First-principles data

When a C atom (in C3H9Si; bonded to 3 H and Si; one of 3 alike) of the adsorbed product of the step O-H* + SiMe3(NMe2) → O-SiMe3* + HNMe2 on dried amorphous SiO2, with strained, exposed Si and 1.4 free OH per nm² (coverage 0.69 per nm²) is calculated with HSE06 ΔSCF on r2SCAN+rVV10 geometries (remark: its lab check passed, but had no case like this; one small patch, and a learned potential made the glass; the surface is metastable, as it has a lower form; the product may have lower forms), the core-level C 1s binding energy (from the vacuum level of the adsorbate-free surface, calibrated to one measured line) is 289.64 eV.